compound, symmetry, case, method, electron work function [eV]
OsRuB4, "Pmm2, #25", "(110) facet, thickness t = 9.7 Å", PBE, 5.36